Simulation summary

According to harmonic transition-state theory on RPBE//rev-vdW-DF2, the reaction Cu(cyclo[CH2CH2CHCHCH2CHCHCH])(hfac)* → Cu(hfac)* + cyclo[CH2CH2CHCHCH2CHCHCH]* on Cu(111) (hfac: hexafluoroacetylacetonate) (remark: no saddle, as the path falls straight to the products) has a log10 k_fwd (s⁻¹) at 200 °C of 11.5, a log10 k_fwd (s⁻¹) at 300 °C of 11.6, a log10 k_fwd (s⁻¹) at 400 °C of 11.6 and a log10 of the reverse reaction rate per site in s⁻¹ at unit coverages and 300 °C of 6.0.
According to harmonic transition-state theory on rev-vdW-DF2, the surface reaction CHCHCHCHCH(ads) + O(ads) → CHCHCCHCH(ads) + OH(ads) on Mo(110) (remark: this method missed its lab check on barriers) has a log₁₀(k1/s⁻¹), forward step, per site with θ = 1 for each adsorbed reactant, T = 200 °C of -0.4, a log₁₀(k1/s⁻¹), forward step, per site with θ = 1 for each adsorbed reactant, T = 300 °C of 2.0, a log₁₀(k1/s⁻¹), forward step, per site with θ = 1 for each adsorbed reactant, T = 400 °C of 3.6 and a log10 of the reverse reaction rate per site in s⁻¹ at unit coverages and 300 °C of 7.1.
According to harmonic transition-state theory on optB88-vdW//rev-vdW-DF2, the reaction NH2NH* → NHNH* + H* on Hf/N-terminated HfN(100) (remark: the same calculation in rev-vdW-DF2 missed its lab check on barriers; the program warned about an electronic state) has a log10 k_fwd (s⁻¹) at 200 °C of 3.8, a log10 k_fwd (s⁻¹) at 300 °C of 5.3, a log10 k_fwd (s⁻¹) at 400 °C of 6.4 and a log10 of the reverse reaction rate per site in s⁻¹ at unit coverages and 300 °C of 0.2.
At the harmonic transition-state theory on rev-vdW-DF2 level, Ti(cyclo[CCHCHCHCH])* dissociation on Al-terminated Al3Ti(110) (forming Ti* + cyclo[CCHCHCHCH]*) (remark: this method missed its lab check on barriers) shows a log10 k_fwd (s⁻¹) at 200 °C of -7.8, a log10 k_fwd (s⁻¹) at 300 °C of -4.1, a log10 k_fwd (s⁻¹) at 400 °C of -1.4 and a log10 of the reverse reaction rate per site in s⁻¹ at unit coverages and 300 °C of 11.4.
At the harmonic transition-state theory on RPBE//rev-vdW-DF2 level, the reaction Rh(CH2CHCHCH2)(Cp)* + H* → Rh(CH2CHCHCH2)* + CpH* on Rh(211) (remark: the path may rise further; only an estimate, as no saddle converged) shows a log₁₀(k1/s⁻¹), forward step, per site with θ = 1 for each adsorbed reactant, T = 200 °C of -4.6, a log₁₀(k1/s⁻¹), forward step, per site with θ = 1 for each adsorbed reactant, T = 300 °C of -1.5, a log₁₀(k1/s⁻¹), forward step, per site with θ = 1 for each adsorbed reactant, T = 400 °C of 0.7 and a log10 of the reverse reaction rate per site in s⁻¹ at unit coverages and 300 °C of -11.9.
According to harmonic transition-state theory on r2SCAN+rVV10//rev-vdW-DF2, the surface reaction SiH2Cl2(a) → SiH2Cl(a) + Cl(a) on the Si termination of CoSi2(111) in the presence of 16.1 preadsorbed Si atoms per nm² (cell cross-section 1.12 nm^2) (remark: the same calculation in rev-vdW-DF2 missed its lab check on clean surfaces' barriers) has a log10 k_fwd (s⁻¹) at 200 °C of 3.9, a log10 k_fwd (s⁻¹) at 300 °C of 5.3, a log10 k_fwd (s⁻¹) at 400 °C of 6.3, a log10 of the reverse reaction rate per site in s⁻¹ at unit coverages and 300 °C of -3.4 and a log10 of the reaction probability per incident gas molecule at 300 °C of -7.7.
According to harmonic transition-state theory on RPBE//rev-vdW-DF2, the reaction Co(tmeda)Cl* + Al(CH3)3Cl* → Co(tmeda)(CH3)Cl* + Al(CH3)2Cl* on Al/Co-terminated CoAl(110) (tmeda: tetramethylethylenediamine) (remark: a lower minimum lies just before the saddle; only an estimate, as no saddle converged) has a log₁₀(k1/s⁻¹), forward step, per site with θ = 1 for each adsorbed reactant, T = 200 °C of -2.1, a log₁₀(k1/s⁻¹), forward step, per site with θ = 1 for each adsorbed reactant, T = 300 °C of 0.2 and a log₁₀(k1/s⁻¹), forward step, per site with θ = 1 for each adsorbed reactant, T = 400 °C of 1.7.
At the harmonic transition-state theory on r2SCAN+rVV10//rev-vdW-DF2 level, the reaction Ti(CH3CH(CH3)OH)(CH3CH(CH3)O)2(NH)* → Ti(CH3CH(CH3)O)2(NH)* + CH3CH(CH3)OH* on N/Ti-terminated TiN(100) (remark: the same calculation in rev-vdW-DF2 missed its lab check on barriers) shows a log10 k_fwd (s⁻¹) at 200 °C of 7.1, a log10 k_fwd (s⁻¹) at 300 °C of 8.2, a log10 k_fwd (s⁻¹) at 400 °C of 8.9 and a log10 of the reverse reaction rate per site in s⁻¹ at unit coverages and 300 °C of 11.0.
At the harmonic transition-state theory on rev-vdW-DF2 level, cyclo[C(CH3)(SiCl3)CHCHCHCH]* → cyclo[C(CH3)(SiCl2)CHCHCHCH]* + Cl* on Si-terminated PtSi(011) (b < a < c) (remark: this method missed its lab check on barriers) shows a log10 k_fwd (s⁻¹) at 200 °C of 0.3, a log10 k_fwd (s⁻¹) at 300 °C of 2.6, a log10 k_fwd (s⁻¹) at 400 °C of 4.3, a log10 of the reverse reaction rate per site in s⁻¹ at unit coverages and 300 °C of -9.5 and a log10 of the reaction probability per incident gas molecule at 300 °C of -1.2.
At the harmonic transition-state theory on optB88-vdW//rev-vdW-DF2 level, the reaction NiCl2* + H* → NiCl* + HCl* on Al/Ni-terminated NiAl(110) (remark: the same calculation in rev-vdW-DF2 missed its lab check on barriers) shows a log₁₀(k1/s⁻¹), forward step, per site with θ = 1 for each adsorbed reactant, T = 200 °C of -1.3, a log₁₀(k1/s⁻¹), forward step, per site with θ = 1 for each adsorbed reactant, T = 300 °C of 1.4, a log₁₀(k1/s⁻¹), forward step, per site with θ = 1 for each adsorbed reactant, T = 400 °C of 3.3 and a log10 of the reverse reaction rate per site in s⁻¹ at unit coverages and 300 °C of 10.8.
According to harmonic transition-state theory on rev-vdW-DF2, HCOOH(ads) → HCO(ads) + OH(ads) on Co(0001) (remark: this method missed its lab check on barriers; the barrier may be far too high, as the path may not begin at the reactant's lowest pose) has a log10 k_fwd (s⁻¹) at 200 °C of 5.7, a log10 k_fwd (s⁻¹) at 300 °C of 6.8, a log10 k_fwd (s⁻¹) at 400 °C of 7.6, a log10 of the reverse reaction rate per site in s⁻¹ at unit coverages and 300 °C of 3.6 and a log10 of the reaction probability per incident gas molecule at 300 °C of -4.1.
At the harmonic transition-state theory on r2SCAN+rVV10//rev-vdW-DF2 level, CH4(a) → CH3(a) + H(a) on the Ir(111) facet (remark: the same calculation in rev-vdW-DF2 missed its lab check on barriers) shows a log10 k_fwd (s⁻¹) at 200 °C of 6.6, a log10 k_fwd (s⁻¹) at 300 °C of 7.3, a log10 k_fwd (s⁻¹) at 400 °C of 7.8, a log10 of the reverse reaction rate per site in s⁻¹ at unit coverages and 300 °C of 6.5 and a log10 of the reaction probability per incident gas molecule at 300 °C of -3.7.
According to harmonic transition-state theory on rev-vdW-DF2, adsorbed BF + adsorbed H → adsorbed HF + adsorbed B over Ru(0001) (remark: this method missed its lab check on barriers) has a log₁₀(k1/s⁻¹), forward step, per site with θ = 1 for each adsorbed reactant, T = 200 °C of -12.8, a log₁₀(k1/s⁻¹), forward step, per site with θ = 1 for each adsorbed reactant, T = 300 °C of -8.2, a log₁₀(k1/s⁻¹), forward step, per site with θ = 1 for each adsorbed reactant, T = 400 °C of -5.0 and a log10 of the reverse reaction rate per site in s⁻¹ at unit coverages and 300 °C of 9.7.
According to harmonic transition-state theory on RPBE//rev-vdW-DF2, TiBr2* ⟶ TiBr* + Br* at the Al-terminated (110) facet of γ-phase TiAl (remark: may include the slab's own magnetism) has a log10 k_fwd (s⁻¹) at 200 °C of 4.2, a log10 k_fwd (s⁻¹) at 300 °C of 5.6 and a log10 k_fwd (s⁻¹) at 400 °C of 6.6.
At the harmonic transition-state theory on RPBE//rev-vdW-DF2 level, loss of one Br atom from adsorbed Al(CH3)Br to the surface, forming Al(CH3)* and Br*, on Al-terminated Al3Ta(110) (remark: the saddle has no imaginary mode on a rigid slab) shows a log10 k_fwd (s⁻¹) at 200 °C of 9.3, a log10 k_fwd (s⁻¹) at 300 °C of 9.9, a log10 k_fwd (s⁻¹) at 400 °C of 10.3 and a log10 of the reverse reaction rate per site in s⁻¹ at unit coverages and 300 °C of 12.0.
At the harmonic transition-state theory on r2SCAN+rVV10//rev-vdW-DF2 level, the surface reaction Si2Cl6* → SiCl2SiCl3* + Cl* on the Ni-terminated δ-Ni2Si(100) surface (axes b < a < c) (remark: the same calculation in rev-vdW-DF2 missed its lab check on barriers; the saddle is mainly another motion than the bond's breaking) shows a log10 k_fwd (s⁻¹) at 200 °C of 8.9, a log10 k_fwd (s⁻¹) at 300 °C of 9.5, a log10 k_fwd (s⁻¹) at 400 °C of 9.9 and a log10 of the reaction probability per incident gas molecule at 300 °C of 0.0.